DFT results

Crystal, Space group, Case, Theory, Remark, Result
Al₈Cu, -, "(100) surface slab, ~8 Å thick ({110} of the parent cubic lattice)", r2SCAN meta-GGA, -, computed band gap 0.00 eV
MoNi₅, "P-62m, no. 189", "(10-10) slab, film 11.3 angstroms in thickness", PET-OMat-S (machine-learned potential), -, surface energy 2.44 J/m²
Cl₂CoH₆N₂, "Imma, no. 74", "neutral N_Cl defect, 44-atom supercell", DFT (PBEsol), -, net spin moment of the cell 4.001 μB; largest spin moment on one atom 0.959 μB
As₄Zr₇, "P-1, no. 2", "neutral Va_As defect (site 3 of 4), 44-atom supercell", DFT (PBEsol), -, density of states within about 0.4 eV of the Fermi level 0.760 states/eV per atom
Ba₄GeO₈Sn, "Pm, no. 6", -, HSE06 hybrid DFT, -, mean distance from Ge to its 4 nearest neighbours 1.768 Å; mean distance from Sn to its 4 nearest neighbours 1.954 Å
Ni₄Sb₂Y, "P4₂/mnm, no. 136", -, TASK, -, density of states within about 0.4 eV of the Fermi level 0.700 states/eV per atom
Fe2PdAl2B2, Cmmm, -, DFT (PBEsol), -, energy of formation -0.57 eV per atom
CaRu₄Y₅, "P4/mmm, no. 123", -, MACE-MPA-0 (machine-learned potential), without LO-TO splitting, top optical phonon 180 cm⁻¹